Simulation summary

PET-OMat-S (machine-learned potential) run on Ni4Pt4RuFe (space group P4mm, No. 99) (remark: without LO-TO splitting) finished: top zone-centre optical mode = 260 cm^-1